adsorbate-free Ti (0001) facet, Cl atom (in Cl4W; bonded to W, and to 2 Ti of the surface; one of 4 alike) of the adsorbed product of the step WCl5 → WCl4* + Cl*, adsorbate coverage of 0.84 per nm² by r2SCAN+rVV10 (remark: the product may have lower forms) → d(Cl–W) 2.49 Å, closest Cl–Ti contact distance to the surface 2.45 Å, longest adsorbate–surface Cl–Ti bond 2.64 Å, z − z(top heavy atom of the adsorbate-free surface) 2.3 Å
bare TiN(100), Cl atom (bonded to W) of intact adsorbed WOCl4, coverage 0.86 per nm² by r2SCAN+rVV10 → d(Cl–W) 2.35 Å, z − z(top heavy atom of the adsorbate-free surface) 4.5 Å